Simulation summary

Calculations on V2WMo in Fm-3m (at 6 GPa) with DFT (LDA) yield a DOS near E_F (about ±0.2 eV) of 0.626 states/eV per atom and a Fermi velocity averaged over the Fermi surface of 7.020 10⁵ m/s. With mBEEF, we obtain for B2 NiAl in Pm-3m (+2% uniaxial strain along [110]) a DOS near E_F (about ±0.2 eV) of 0.399 states/eV per atom, a Fermi velocity averaged over the Fermi surface of 7.293 10⁵ m/s, a strain energy of 4.353 meV/atom and a stress along the uniaxial loading direction (positive for tension) of 5.770 GPa. Calculations on Ir2CuZn5 in I4/mmm with vdW-DF-cx (remark: doubtful: the average over energy may be far from the value at the Fermi level itself, and can even change the other way) yield a DOS near E_F (about ±0.2 eV) of 0.360 states/eV per atom. Calculations on IrCu in I4_1/amd (on the lattice of IrRh) with HSE03 yield a DOS near E_F (about ±0.2 eV) of 0.668 states/eV per atom and a Fermi velocity averaged over the Fermi surface of 3.363 10⁵ m/s. With MS-PBEl, we obtain for Hf4ZnN2S in P-6m2 a DOS near E_F (about ±0.2 eV) of 0.285 states/eV per atom. Calculations on IrLiIn2 in Fm-3m with PBEsol+SOC yield a DOS near E_F (about ±0.2 eV) of 0.380 states/eV per atom and a Fermi velocity averaged over the Fermi surface of 8.203 10⁵ m/s. Calculations on Sr2Ir2AlSi in P4mm with DFT-r2SCAN yield a DOS near E_F (about ±0.2 eV) of 0.484 states/eV per atom. With DFT-r2SCAN, we obtain for BaCaZn2Cd2 in P-3m1 a DOS near E_F (about ±0.2 eV) of 0.792 states/eV per atom. With DFT-r2SCAN, we obtain for A15 Ta3Sn (-1% uniaxial strain along [111]) a DOS near E_F (about ±0.2 eV) of 1.096 states/eV per atom. Calculations on Pt2CuAl5 in Pm with DFT-r2SCAN yield a DOS near E_F (about ±0.2 eV) of 0.264 states/eV per atom. Calculations on MgTiZn2 in Fm-3m with HSE12 yield a DOS near E_F (about ±0.2 eV) of 0.360 states/eV per atom, a Fermi velocity averaged over the Fermi surface of 5.205 10⁵ m/s, a G_H of 49.35 GPa, a VRH Young's modulus of 124.6 GPa, an elastic constant C11 of 126.1 GPa and an elastic constant C12 of 68.00 GPa. With DFT-r2SCAN, we obtain for YZrGe in P4/nmm a DOS near E_F (about ±0.2 eV) of 0.702 states/eV per atom. Calculations on L12 Pt3In in Pm-3m (+3.6% uniaxial strain along [001], other dimensions held) with DFT-HSE06 yield a DOS near E_F (about ±0.2 eV) of 0.625 states/eV per atom, a Fermi velocity averaged over the Fermi surface of 4.727 10⁵ m/s, a strain energy of 18.00 meV/atom and a stress along the uniaxial loading direction (positive for tension) of 9.289 GPa. Calculations on TaNbPd in P4/nmm with AM05 yield a DOS near E_F (about ±0.2 eV) of 0.758 states/eV per atom. Calculations on NbMoS3Se in P3m1 (+1.5% uniaxial strain along [11-20]) with r2SCAN+D3(BJ) yield a DOS near E_F (about ±0.2 eV) of 0.485 states/eV per atom, a strain energy of 2.234 meV/atom and a stress along the uniaxial loading direction (positive for tension) of 2.445 GPa. Calculations on Sn2Si2CGe3 in Amm2 with DFT (LDA) (remark: doubtful: the k-mesh, or the interpolation on it, may be too coarse) yield a DOS near E_F (about ±0.2 eV) of 0.141 states/eV per atom. Calculations on TiCoPtGa in I-4m2 (at 2 GPa) with DFT (LDA) yield a DOS near E_F (about ±0.2 eV) of 0.439 states/eV per atom and a Fermi velocity averaged over the Fermi surface of 2.229 10⁵ m/s. With AM05, we obtain for ordered TaAs0.5P0.5 in Pmc2_1 a DOS near E_F (about ±0.2 eV) of 0.295 states/eV per atom. With mBEEF, we obtain for BaY2Ag3 in P4/mmm a DOS near E_F (about ±0.2 eV) of 0.677 states/eV per atom. Calculations on FeB-type TiSi in Pnma (+1% biaxial strain in the (001) plane, other dimensions held) with r2SCAN+D3(BJ) yield a DOS near E_F (about ±0.2 eV) of 0.271 states/eV per atom, a strain energy of 3.382 meV/atom and a mean biaxial stress (tension positive) of 3.705 GPa. With SCAN+rVV10, we obtain for CaYTiPt2 in I-4m2 a DOS near E_F (about ±0.2 eV) of 0.768 states/eV per atom. Calculations on Heusler MgNi2In in Fm-3m with DFT-PBEsol yield a DOS near E_F (about ±0.2 eV) of 0.597 states/eV per atom, a Fermi velocity averaged over the Fermi surface of 5.698 10⁵ m/s, a direction-averaged ω_p of 6.633 eV and a ρ_0λ averaged over transport directions of 7.470 10⁻¹⁶ Ω m². With DFT-r2SCAN, we obtain for AuAgIn2 in Pm a DOS near E_F (about ±0.2 eV) of 0.283 states/eV per atom, a Fermi velocity averaged over the Fermi surface of 11.33 10⁵ m/s, a direction-averaged ω_p of 7.523 eV and a ρ_0λ averaged over transport directions of 11.20 10⁻¹⁶ Ω m². With DFT-r2SCAN, we obtain for Pt4Ag in I4/m (on the lattice of Pt4Cu) a DOS near E_F (about ±0.2 eV) of 1.170 states/eV per atom.